DFT results

| Formula | Case | Method | Remark | Isotropic hyperfine constant a_iso of ¹³⁹La [MHz] | Axial component T of the ¹³⁹La A-tensor (A∥ = a_iso + 2T) [MHz] |
|---|---|---|---|---|---|
| hexagonal La2O3 | (V_O + Sr_La) complex, charge 0, spin 1/2, on the O site with 6 La at a mean 2.73 Å, about Cs symmetry, nucleus: La with 6 O at 2.30 to 2.71 Å, 4.12 Å from the atom with the most spin, mean of 2 alike | PBEsol on HSE06 geometries | the isotropic part lacks core polarization | 142 | 20.2 |